Q: What does HSE06+SOC give for p-type transport in potassium hexafluorotitanate in P6$_{3}$mc, no. 186 (remark: The holes are so heavy that they may hop rather than move in bands, which the calculation assumes)?
A: The thermopower S with 1e+18 carriers/cm³ at 300 K is 831 μV K⁻¹, the thermopower S with 1e+19 carriers/cm³ at 300 K is 632 μV K⁻¹, the thermopower S with 1e+20 carriers/cm³ at 300 K is 434 μV K⁻¹ and the thermopower S with 1e+21 carriers/cm³ at 300 K is 239 μV K⁻¹.

Task: estimate the r²SCAN result for Mg$_{2}$RhAu in P4/mmm, no. 123.
Answer: gold electric field gradient (V$_{zz}$) -22.4 ×10²¹ V/m², asymmetry parameter η of the Au EFG tensor 0.00, modulus of the gold nuclear quadrupole coupling e²Qq/h 296 MHz and highest NQR transition frequency for Au 148 MHz

Q: What does r²SCAN give for K$_{2}$La$_{2}$IrO$_{7}$ in R$\bar{3}$c, no. 167?
A: The iridium electric field gradient (V$_{zz}$) is 4.13 ×10²¹ V/m², the asymmetry parameter η of the Ir EFG tensor is 0.04, the modulus of the iridium nuclear quadrupole coupling e²Qq/h is 81.6 MHz and the highest NQR transition frequency for Ir is 40.8 MHz.

Task: estimate the r²SCAN+rVV10 result for K$_{3}$Ce$_{3}$TiS$_{8}$ in R$\bar{3}$m, no. 166.
Answer: n(Ce 4f) per atom summed over filled states 1.2 and centre of gravity of the occupied Ce 4f states with respect to the Fermi energy -0.38 eV

Q: What does r²SCAN+rVV10 give for the γ-LiAlO2-type LiAlO$_{2}$(100)/Cr(110) interface?
A: The equilibrium interface separation d$_{eq}$ is 1.68 Å.

Task: estimate the r²SCAN with HSE06 band edges result for Nb$_\text{W}$ in monoclinic tungsten trioxide in P2$_{1}$/c, no. 14 (site 4e, (x, y, z) = (0.47, 0.53, 0.72), μ limit with the lowest defect E$_{form}$).
Answer: energy of defect formation with the Fermi level at the gap centre 1.20 eV

Q: What does r²SCAN with HSE06 band edges give for C$_\text{O}$ in Ba$_{3}$P$_{6}$O$_{6}$N$_{8}$ in P$\bar{3}$, no. 147?
A: The (+3/+2) triple donor level above the valence band is 0.45 eV.

Q: What does r²SCAN give for recoil-free γ-ray resonance absorption by gold-197 in Ca$_{8}$Au$_{2}$In in C2/m, no. 12?
A: The Mössbauer quadrupole splitting of gold is -0.61 mm/s, the gold electric field gradient (V$_{zz}$) is -5.54 ×10²¹ V/m² and the asymmetry parameter η of the Au EFG tensor is 0.46.